Computed values

We ran TASK on nitrogen on the oxygen site near the interface of a-Al2O3 on a-InGaZnO4 (2.6 Å into the amorphous Al2O3 from interface 2, at a site bonded to 2 Al) (remark: one site in one model; includes a wider rearrangement of the stack; not converged with the cell's size; an unsure charge correction; its depth differs with its charge; the same calculation in HSE06 missed its lab check) and found that its effective correlation energy U for defect charge q = +4 is 1.45 eV and its effective correlation energy U for defect charge q = +3 is -1.85 eV. We ran PBEsol on HSE06 geometries on interstitial O (charge +1; spin moment 1 μB; 0.6 Å into the amorphous Si3N4 from the interface; nearest its centre are O at 0.0 Å, Si at 1.6 Å and Si at 1.6 Å) in a stack of SiO2 on Si3N4 (remark: atoms' shifts narrowly missed their lab check; one small model of the interface) and found that its O 1s ΔBE due to the defect (initial state, single atom, r = 3.7 Å from the defect centre) is 0.24 eV and its Si 2p ΔBE due to the defect (initial state, single atom, r = 3.9 Å from the defect centre) is 0.31 eV. When the band of the O-H stretch of hydrogen-bonded OH bonded to Si (one mode per cell) at the reacting site after the step O-SiMe3* + MoO2Cl2 → O-MoO2Cl* + SiMe3Cl (earlier: SiMe3(NMe2) binds at O-H and loses NMe2 as HNMe2) on α-cristobalite SiO2(101) surface with 4.9 single silanol groups per nm² (1.6 nm² cell) is calculated with rev-vdW-DF2 (remark: such values missed their lab check in r2SCAN+rVV10; the product may have lower forms), the ν̃_harm is 3411 cm-1. When the fourth transition state in the aqueous cleavage of the Ge-O bond of Ge(OH)F2-OSiH3 (a cluster model of SiGe's oxide) by HF2⁻ (3 further explicit waters, etchant at 1 mol/L, associative path; at this point: Ge-O breaks) is calculated with ωB97M-V/SMD//B3LYP-D4, the Wiberg index of the scissile Ge–O bond to the leaving group is 0.05, the IAO atomic charge at the Ge centre is 1.88 e and the IAO charge on the leaving O is -0.88 e. We ran harmonic transition-state theory on optB88-vdW//rev-vdW-DF2 on Co(CO)2* → Co(CO)* + CO* on the (110) face of CoAl, Al/Co-terminated, with 5.5 AlCl nm⁻² preadsorbed (0.91 nm² cell) (remark: the same calculation in rev-vdW-DF2 missed its lab check on clean surfaces' barriers; no saddle, as the path falls straight to the products) and found that its common logarithm of the rate constant of the back reaction in s⁻¹ per site, at 300 °C and unit coverages is 9.6. We ran RPBE on r2SCAN+rVV10 geometries on an orthorhombic (Pca2_1) Hf0.5Zr0.5O2(001) ferroelectric capacitor with Ti-terminated TiN(111) electrodes at zero bias (8 cation planes thick, ordered alloy, rock-salt TiN strained to fit the film, abrupt single-domain model, polarization counted from cubic fluorite, with 1/2 N added for each outermost cation at its top interface, at the top electrode) (remark: the same calculation in r2SCAN+rVV10 missed its lab check; a band edge is near the Fermi level in r2SCAN+rVV10, so carriers may spill into the film; electrons in the film probably pin an interface's barrier; includes any change in the interface's bonding) and found that its switching-induced shift of the electron injection barrier (P away from minus toward the electrode) is 0.86 eV. We ran HSE06 on a missing nitrogen atom with 2 added hydrogen atoms near the GaN(0001)/Al2O3 interface (4.1 Å into the GaN from interface 1, the Ga face, (0001), of GaN against Al2O3) (remark: one site in one model; not checked against measurements) and found that its Eb relative to 2 isolated H atoms (Eb > 0 if bound), EF at midgap of GaN is 4.33 eV and its binding energy relative to 2 atomic H (positive if bound), EF = E_VBM + Eg of GaN is 3.99 eV. When Li on Pt's site in PtAl2 in Fm-3m is calculated with optB86b-vdW on r2SCAN geometries (remark: not checked against measurements), the defect formation energy of dissolved Li, chemical potentials fixed by bulk Li and bulk Pt is 3.38 eV. When one Sc atom replacing one Al atom 2.3 Å under the Al-terminated (001) face of theta-phase CuAl2 is calculated with BEEF-vdW on rescaled rev-vdW-DF2 geometries (remark: the same calculation in rev-vdW-DF2 missed its lab check on pure metals), the formation energy of substitutional Sc on the Al site (referenced to the elemental solids) is -0.56 eV and the E_seg (vs. equivalent site 4.7 Å deep, negative when this site is preferred) is 0.23 eV. We ran rev-vdW-DF2 on the band of the symmetric C-H stretch of CH3 bonded to N (6 modes per cell) at the reacting site after the step S-H* + Hf(NMe2)4 → S-Hf(NMe2)3* + HNMe2 on Ge(100)-(2×1), with one SH and one H on each dimer, and every SH on the same side of the row (1.3 nm² cell) (remark: the product may have lower forms) and found that its intensity-weighted mean harmonic frequency is 2862 cm-1. We ran RPBE-D3//r2SCAN+rVV10 on SiHCl3 on the fully Si–H terminated Si(110) surface (coverage 0.80 per nm², intact) (remark: not checked against measurements) and found that its E_slab+ads − E_slab − E_ads,free is -0.29 eV. When the band of the antisymmetric C-H stretch of CH3 bonded to Al (2 modes per cell) at the reacting site after the step O-H* + AlMe3 → O-AlMe2* + CH4 on hydroxylated m-HfO2(-111) with 2.3 terminal and 2.3 bridging OH groups per nm² (1.3 nm² cell) is calculated with PBEsol (remark: not checked against measurements; the product may have lower forms), the infrared intensity per cell for polarization perpendicular to the surface is 4.6 km/mol. We ran HSE06 on a bismuth atom occupying a zinc lattice site (Bi_{Zn}) in zinc(II) oxide (charge +2, spin 1/2, about C3v symmetry, nucleus: Zn with 4 O at 1.93 to 2.08 Å, 2.08 Å from the atom with the most spin, mean of 3 alike) and found that its CQ(⁶⁷Zn) is 24.0 MHz, its nuclear quadrupole coupling asymmetry η is 0.50, its net unpaired spin inside the atomic Voronoi polyhedron is 0.001 electrons, its s-orbital spin population in the atom's PAW sphere is -0.001 electrons and its d-projected spin magnetization within the atom's PAW sphere is 0.002 electrons. When heavily doped AlAs (F-43m) with 1.56% substitution of Al by Si ([Si] = 3.4×10²⁰ cm⁻³) (periodic array of neutral dopants, at the undoped r2SCAN lattice, no spin-orbit coupling) is calculated with HSE06 on r2SCAN geometries (remark: not checked against measurements), the free electrons per dopant is 1 and the calculated EC − EV of the undoped host is 2.086 eV. We ran harmonic transition-state theory on rev-vdW-DF2 on the dissociation of adsorbed CH3CH2I to adsorbed CH3CHI and H on Mo(110) with 2.3 preadsorbed acetylacetonate ligands per nm² (1.75 nm² cell, acac: acetylacetonate) (remark: this method missed its lab check on clean surfaces' barriers; an adsorbed state may be short-lived; the layer has a lower arrangement that the search missed) and found that its common logarithm of the rate constant of the back reaction in s⁻¹ per site, at 300 °C and unit coverages is 5.4. When an O atom (neighbours Zn at 1.91 Å (which has 4 O), Zn at 1.92 Å (4 O), Zn at 2.06 Å (4 O), Zn at 2.08 Å (5 O)) in amorphous Ga-Zn oxide (Ga:Zn = 1:5) (defect-free, quenched sample 5, 1 eV broadening, energy scale calibrated to ZnO's measured peak) is calculated with r2SCAN with a full core hole (remark: such values missed their lab check; a learned potential made the glass), the O K-edge absorption onset at a cross section of 0.25 Mb is 531.89 eV, the O K-edge XAS centroid (528–548 eV) is 538.56 eV, the photon energy of the 1st of 2 absorption maxima at the oxygen K edge is 537.0 eV and the photon energy of O K-edge absorption peak 2 of 2 is 539.3 eV. We ran HISS on a tungsten atom occupying an indium lattice site next to a hafnium atom occupying an indium lattice site (W_{In}–Hf_{In}) in IGZO in P2/m (with its cations ordered, on the In site with 6 O neighbours at a mean 2.19 Å and the In site with 6 O neighbours at a mean 2.19 Å, net spin 1 μB at charge +3 and 2 μB at charge +2, in a metastable form at charge +3) (remark: the pair isn't bound at some charges; such barriers missed their lab check, and real ones can be far lower) and found that its Marcus activation energy for electron capture by the defect in charge state +3 is 0.02 eV, its classical barrier to hole trapping by the defect in charge state +2, from configuration-coordinate curves is 0.83 eV and its activation barrier for capture of a hole at charge +2, Marcus model is 0.67 eV. When H_i near the interfaces of the HfO2/SiO2/Si(110) stack (3.4 Å into the Si from interface 1, the upper (110) face of Si against SiO2, bonded to 2 Si at charge +1, bonded to 1 Si at charge -1) is calculated with r2SCAN (remark: one site in one model; shallow levels aren't counted; its depth differs with its charge), the preferred charge state for a Fermi level at the Si valence-band edge is 1 e and the q at EF = E_CBM of Si is -1 e. We ran r2SCAN on an O atom (bonded to 1 In, 2 Ga and 1 Zn; 3.51 Å from the defect) at an O vacancy holding one H (charge +1; as H on metal; the missing O was bonded to 1 In and 2 Zn; nearest metals Zn at 1.9 Å, In at 1.9 Å, Zn at 1.9 Å, Ga at 3.5 Å and Ga at 3.7 Å) in non-crystalline In–Ga–Zn oxide with [In]:[Ga]:[Zn] = 1:2:1 (remark: such values missed their lab check; a learned potential made the glass; includes a lasting rearrangement of the glass) and found that its nuclear quadrupole coupling constant C_Q of ¹⁷O is -2.08 MHz and its asymmetry parameter of the nuclear quadrupole interaction is 0.68. When adsorbed atomic O on the (111) surface of Co in Fm-3m (unreconstructed, with the B step (close-packed, with a triangular microfacet), on the vicinal (332) surface with terraces 11.3 Å wide, one O per 7.3 Å of step, with O in the terrace's middle, in an fcc hollow, bonded to 3 Co of the terrace) is calculated with RPBE on rescaled PBEsol geometries (remark: not checked against measurements), the ΔE vs. lowest-energy terrace site is 0.07 eV. We ran PBEsol on rescaled r2SCAN geometries on Ar trapped at a vacancy of N in TiAlN2 in I41/amd (remark: not checked against measurements; the small cell strains the interstitial, raising its energy) and found that its log₁₀(N_vac/N_host) for a trapped Ar fraction of 0.5 at T = 100 °C is -75.9, its log₁₀(N_vac/N_host) for a trapped Ar fraction of 0.5 at T = 400 °C is -42.1 and its log₁₀(N_vac/N_host) for a trapped Ar fraction of 0.5 at T = 800 °C is -26.5. We ran RPBE//r2SCAN+rVV10 on the reaction In* + 3 F* + Htfac(g) → In vacancy + InF2(tfac)(g) + HF(g) (tfac = trifluoroacetylacetonate) at a top In atom (originally bonded to 3 O and 3 F) on fluorinated bixbyite In2O3(111), with 3.4 F per nm² (1.78 nm² cell) (remark: r2SCAN+rVV10 missed its lab check on which materials etch) and found that its net reaction energy per atom removed is 3.37 eV. When Rh on Al's site in Al8SbAs7 in F-43m (an ordered alloy, on the 16e site with 3 As + 1 Sb neighbours at a mean 2.49 Å) is calculated with DD-RSH-CAM (remark: less sure for a partly filled d or f shell; a charge may not be stable), the (1+/2+) double donor level above the valence band is 0.03 eV and the (1+/2+) double donor level below the conduction band is 1.75 eV. When interstitial O near the interface of amorphous Al2O3 on amorphous SiO2 (2.0 Å into the amorphous Al2O3 from interface 1, bonded to 3 Al at charge +2, bonded to 4 Al at charge -2) is calculated with HSE06 (remark: one site in one model; the defect moves or rebonds away from this site), the net spin magnetic moment in charge state 0 is 0.00 Bohr magnetons, the O–Al bond length, the shortest bond of the O atom, in charge state 0 is 1.736 Å and the net atomic charge on the O atom from IAO population analysis, charge state 0 is -0.90 e. When the ligand transfer O* + COF2 → O-COF* + F*, which hands F to a top Ti atom (originally bonded to 5 O) on adsorbate-free rutile-type TiO2(110) (1.15 nm² cell) is calculated with ωB97M-V//r2SCAN+rVV10 (remark: not checked against measurements; sensitive to the slab's thickness), the forward activation barrier starting from the adsorbed reactant is 0.97 eV, the transition state energy with respect to the separated reactants is -0.31 eV and the reverse activation energy is 2.21 eV. When the etch step H(g) → H (on its neighbour C), with the surface's C-C parted (the first reaction of H• near the C-C back bond of (*C)2(*CH)CH) on diamond(100)-(2×1), with one H on each dimer atom (1.01 nm² cell) is calculated with transition-state theory on ωB97M-V//r2SCAN+rVV10 with a CCSD(T) cluster correction (remark: this method missed its lab check on barriers; another bond may react more easily; semilocal DFT tends to lower or remove radicals' barriers), the log10(rate/s⁻¹) per free site, from the gas at 1 Torr and 25 °C is -25.1, the log10(rate/s⁻¹) per free site, from the gas at 1 Torr and 250 °C is -12.3 and the log10(rate/s⁻¹) per free site, from the gas at 1 Torr and 600 °C is -5.5. When one impact of a neutral 50 eV Ar atom on β-Si3N4(0001) carrying 6.0 nm⁻² NH2 and 6.0 nm⁻² NH, NH2-to-F exchanged at 4.0 nm⁻² (incident along the normal, aimed at a point 0.1 Å from the highest Si atom, on a line that passes 0.54 Å from H 0.8 Å above the top and 0.95 Å from N at the top, slab at 0 K, depths below the host's highest atom, negative above it) is calculated with r2SCAN molecular dynamics (remark: one trajectory, not a mean), the kinetic energy (KE) of the bombarding particle after 29.5 fs is 15.60 eV, the kinetic energy (KE) of the bombarding particle after 31.7 fs is 10.72 eV, the kinetic energy (KE) of the bombarding particle after 57.2 fs is 2.53 eV, the kinetic energy (KE) of the bombarding particle after 74.9 fs is 2.66 eV, the kinetic energy (KE) of the bombarding particle after 92.5 fs is 2.95 eV and the kinetic energy (KE) of the bombarding particle after 126 fs is 3.06 eV. When a ruthenium atom occupying a silicon lattice site (Ru_{Si}) in 4H-silicon carbide (4H polytype, charge +1, spin 1/2, on the hexagonal site of Si, about C1 symmetry, nucleus: Si with 4 C at 1.88 to 1.90 Å, 3.12 Å from the atom with the most spin) is calculated with HSE06 (remark: sensitive to the k-mesh), the net unpaired spin inside the atomic Voronoi polyhedron is 0.014 electrons, the s-orbital spin population in the atom's PAW sphere is 0.001 electrons, the p contribution to the site's PAW-sphere spin magnetisation is 0.010 electrons and the d-projected spin magnetization within the atom's PAW sphere is 0.002 electrons. When dissociation of adsorbed cyclo[CCH2CHCHCH] into cyclo[CCHCHCHCH]* and H* on Hf/N-terminated HfN(100) is calculated with r2SCAN+rVV10//rev-vdW-DF2 (remark: the same calculation in rev-vdW-DF2 missed its lab check), the activation energy from the adsorbed reactant is 0.79 eV. When a cerium atom occupying a zirconium lattice site (Ce_{Zr}) in ordered Hf0.5Zr0.5O2 in Cmmm is calculated with DD-RSH-CAM (remark: less sure for a partly filled d or f shell; not checked against measurements), the (1-/0) acceptor level above the valence band is 4.20 eV and the (1-/0) acceptor level below the conduction band is 2.32 eV. When vacancy-assisted lanthanum migration in ruthenium monosilicide in Pm-3m (on Si's site, paired with a vacancy of Si) is calculated with RPBE on r2SCAN geometries (remark: not checked against measurements), the vacancy–solute binding energy, positive for attraction is 0.12 eV. We ran r2SCAN with a full core hole on a hydroxyl's O at interstitial H (charge +1) in non-crystalline In–Ga–Zn oxide with [In]:[Ga]:[Zn] = 1:1:2 (remark: such values missed their lab check; a learned potential made the glass; some sites include a lasting rearrangement of the glass) and found that its O K-edge XAS centroid (528–548 eV, 1 eV broadening, calibrated to the measured ZnO peak), averaged over the 9 sites bonded to 1 In and 2 Zn is 539.41 eV, its normalized first moment of the O K-edge absorption spectrum over 528–548 eV (1 eV broadening, calibrated to the measured ZnO peak, 3-site average for O bound to 3 Zn) is 539.54 eV, its mean shift of the O K-edge absorption onset relative to the same atom in the defect-free structure (34 sites) is 1.88 eV, its ΔE_onset (O K-edge XAS, same atom with defect minus without, min over 34 sites) is 1.15 eV, its shift in the O K-edge onset energy relative to the same atom in the defect-free structure, highest value among 34 sites is 2.42 eV and its 1σ spread in the O K-edge onset shift across 34 sites is 0.30 eV.